Simulation summary

Crystal  Symmetry  Case  Functional  Remark  Three-axis average of the transverse orbital MR at a field-mean free path product of 100 T nm [%]  Three-axis average of the transverse orbital MR at a field-mean free path product of 1000 T nm [%]  Longitudinal orbital magnetoresistance Δρ/ρ at Bℓ = 100 T nm, averaged over three axes [%]  Longitudinal orbital magnetoresistance Δρ/ρ at Bℓ = 1000 T nm, averaged over three axes [%]
BaCdGe  P63/mmc  r2SCAN structure  r2SCAN + Boltzmann transport with a constant mean free path  not checked against measurements; its Fermi surface is small, so slight doping could change this greatly  2.9  160  0.13  2.5
B2LuOs3  P6/mmm, #191  r2SCAN structure  r2SCAN + Boltzmann transport with a constant mean free path  not checked against measurements  2.4  46  1.2  18